Simulation summary

In2Al3P5 (I-4m2) by PET-MAD-S 1.6 (machine-learned potential) -> elastic constant C44 52.48 GPa, Poisson's ratio (Hill average) 0.270, Vickers hardness (empirical estimate) 6.045 GPa, longitudinal speed of sound in a polycrystal 6.078 km/s, transverse speed of sound in a polycrystal 3.413 km/s, elastic Debye temperature 400.6 K
hexagonal Ti₃CuN (No. 194) by PET-OMat-S (machine-learned potential) -> elastic constant C44 22.37 GPa, Poisson's ratio (Hill average) 0.351, longitudinal speed of sound in a polycrystal 6.233 km/s, transverse speed of sound in a polycrystal 2.984 km/s, elastic Debye temperature 419.6 K
hexagonal HfZr₂B₆ (No. 191) by MACE-MPA-0 (machine-learned potential) -> elastic constant C44 250.7 GPa, Poisson's ratio (Hill average) 0.163, longitudinal speed of sound in a polycrystal 8.483 km/s, transverse speed of sound in a polycrystal 5.383 km/s, elastic Debye temperature 810.3 K
cubic TaRuCoZn (No. 216) by DFT-PBEsol -> elastic constant C44 119.3 GPa, Drude plasma energy (mean over directions) 1.992 eV, resistivity times mean free path, ρλ (mean over directions) 53.53 10⁻¹⁶ Ω m², Poisson's ratio (Hill average) 0.317, longitudinal speed of sound in a polycrystal 5.458 km/s, transverse speed of sound in a polycrystal 2.824 km/s
Zr2CN4 (P-3m1) by MACE-MPA-0 (machine-learned potential) -> elastic constant C44 30.85 GPa, Poisson's ratio (Hill average) 0.359, longitudinal speed of sound in a polycrystal 6.209 km/s, transverse speed of sound in a polycrystal 2.908 km/s, elastic Debye temperature 416.5 K
trigonal BaHfAs₂O₈ (No. 147) by SevenNet-0 (machine-learned potential) -> elastic constant C44 27.55 GPa, Poisson's ratio (Hill average) 0.211, longitudinal speed of sound in a polycrystal 3.654 km/s, transverse speed of sound in a polycrystal 2.211 km/s, elastic Debye temperature 286.8 K
CuIn3Sb2S2 (P-4m2) by HSE12s -> elastic constant C44 29.87 GPa, Poisson's ratio (Hill average) 0.309, longitudinal speed of sound in a polycrystal 3.951 km/s, transverse speed of sound in a polycrystal 2.078 km/s, elastic Debye temperature 228.4 K
cubic Ni₂P (No. 225) by DFT-r2SCAN -> elastic constant C44 87.83 GPa, Poisson's ratio (Hill average) 0.353, longitudinal speed of sound in a polycrystal 6.378 km/s, transverse speed of sound in a polycrystal 3.043 km/s, elastic Debye temperature 448.5 K
trigonal In₂BP₂Sb (No. 156) by PET-OMat-S (machine-learned potential) (remark: doubtful: the cell is unstable against strain in DFT) -> elastic constant C44 24.41 GPa, Poisson's ratio (Hill average) 0.414, Vickers hardness (empirical estimate) 1.410 GPa
rhombohedral InGa₃AlSb₅ (No. 160) by PET-OMAD-S (machine-learned potential) -> elastic constant C44 21.53 GPa, Poisson's ratio (Hill average) 0.276, Vickers hardness (empirical estimate) 3.720 GPa, longitudinal speed of sound in a polycrystal 3.858 km/s, transverse speed of sound in a polycrystal 2.148 km/s, elastic Debye temperature 229.6 K
Mg2Ti2Pd (I4/mmm) by PET-OMAD-S (machine-learned potential) -> elastic constant C44 57.60 GPa, Poisson's ratio (Hill average) 0.327, longitudinal speed of sound in a polycrystal 4.836 km/s, transverse speed of sound in a polycrystal 2.450 km/s, elastic Debye temperature 313.7 K
rhombohedral Ga₃AlP₃N (No. 160) by DFT-PBEsol -> elastic constant C44 47.57 GPa, Poisson's ratio (Hill average) 0.272, Vickers hardness (empirical estimate) 7.975 GPa, longitudinal speed of sound in a polycrystal 6.462 km/s, transverse speed of sound in a polycrystal 3.615 km/s, elastic Debye temperature 460.4 K
hexagonal CaAg₃Zn₂ (No. 191) by PET-OMat-S (machine-learned potential) -> elastic constant C44 24.97 GPa, Poisson's ratio (Hill average) 0.319, longitudinal speed of sound in a polycrystal 3.806 km/s, transverse speed of sound in a polycrystal 1.962 km/s, elastic Debye temperature 240.2 K
tetragonal Zn₅AgSi (No. 123) by PET-OMat-S (machine-learned potential) -> elastic constant C44 24.10 GPa, Poisson's ratio (Hill average) 0.369, longitudinal speed of sound in a polycrystal 3.878 km/s, transverse speed of sound in a polycrystal 1.768 km/s, elastic Debye temperature 233.9 K
tetragonal NaAg₂Cl₃ (No. 139) by PET-OMat-S (machine-learned potential) -> elastic constant C44 9.70 GPa, Poisson's ratio (Hill average) 0.366, longitudinal speed of sound in a polycrystal 3.367 km/s, transverse speed of sound in a polycrystal 1.549 km/s, elastic Debye temperature 184.6 K
rhombohedral Ga₂AlIn₂Sb₅ (No. 160) by MACE-MPA-0 (machine-learned potential) -> elastic constant C44 18.35 GPa, Poisson's ratio (Hill average) 0.296, Vickers hardness (empirical estimate) 3.253 GPa, longitudinal speed of sound in a polycrystal 3.789 km/s, transverse speed of sound in a polycrystal 2.041 km/s, elastic Debye temperature 213.1 K